First-principles data

According to AM05, a neutral B interstitial in HfTiMo2Si4 (space group C2/m) (32-atom cell) has a density of states within about 0.4 eV of the Fermi energy of 0.417 states/eV per atom.

According to PBE+D3(BJ), an isolated sheet of In$_2$SeS (space group P-3m1) (thickness 1 layer) has a calculated band gap of 1.73 eV.